First-principles data

formula; symmetry; case; functional; remark; result
Zn2SnSe4; I-4; vacant Sn site (Va(Sn)); r2SCAN+rVV10 with HSE06 band edges; further charges may be stable; "(+2/+1) charge transition level above the VBM 0.59 eV; (+2/+1) charge transition level below the CBM 1.18 eV; (+1/0) charge transition level above the VBM 1.03 eV; (+1/0) charge transition level below the CBM 0.74 eV; (0/−1) charge transition level above the VBM 1.23 eV; (0/−1) charge transition level below the CBM 0.54 eV"
Ag2GeTe3; Cmc21; (110) face, GeTe2-terminated, with Ag beneath, from the bulk band edges; HSE06; -; ionisation energy 5.3 eV
Bi1.5Ru0.5Te3; R-3m; substitutionally disordered alloy; r2SCAN+rVV10; -; formation energy per atom -0.2 eV per atom
Zr2N; P42/mnm; (100) surface, ending in Zr over N; r²SCAN; -; outward shift δz of outer Zr atoms with respect to mid-slab -0.23 angstrom
Na2MnGeO4; Pc; (011) face, terminated by a half-occupied layer of Na, with O beneath, from the bulk band edges; HSE06; -; ionisation energy 5.7 eV
tetragonal MnCuAs; -; (100) face, MnCuAs-terminated, with MnCuAs beneath; r²SCAN; -; γ_surf 1.0 J m-2
Tb2Ni2Sn; P4/mbm; (110) surface, ending in Tb over 2 Sn and, on the other side, ending in Ni over Tb2Ni2; r²SCAN; -; "average surface energy 1.33 J m-2; isotropic part of the mean tensile surface stress 0.8 N/m"
LaZn3As3; Pnma; La on the Zn site (La(Zn)), Wyckoff position 4c at (0.05, 0.25, 0.77); DD-RSH-CAM; further charges may be stable; "(+1/0) charge transition level above the VBM 0.32 eV; (+1/0) charge transition level below the CBM 0.00 eV"